First-principles data

PET-OMat-S (machine-learned potential) gives Lu4Au3Li (No. 123) a formation energy of -0.66 eV/atom.
HSE06 predicts that ZrAu4Zn3 (No. 123) (remark: doubtful: it includes the strain energy of another functional's geometry) has a formation energy of -0.32 eV/atom.